DFT-PBEsol gives a single SnSe sheet adopting the SnS crystal structure (ε_armchair = -2%, zigzag axis fixed, relaxed from a polar configuration) (remark: not checked against measurements; it has no polar well) a unit-cell length along the armchair direction of 4.152 Å, a lattice constant along the zigzag direction of 4.237 Å, a thickness between the outermost atomic planes of 2.72 Å, a polar cation displacement along the armchair direction of -0.001 Å, a σ_2D along the armchair direction (tensile > 0) of -1.12 N/m and a σ_2D along the zigzag direction (tensile > 0) of -0.67 N/m.

DFT-PBEsol gives a single GeS sheet adopting the SnS crystal structure (+4% strain in the ZZ direction, AC lattice constant fixed, relaxed from a polar geometry) (remark: not checked against measurements) a unit-cell length along the armchair direction of 4.031 Å, a lattice constant along the zigzag direction of 3.886 Å, a thickness between the outermost atomic planes of 2.40 Å, a polar cation displacement along the armchair direction of 0.369 Å, an in-plane 2D electric polarization of 336 pC/m and a mean effective charge of a metal cation over its polar off-centre shift of 4.4 e.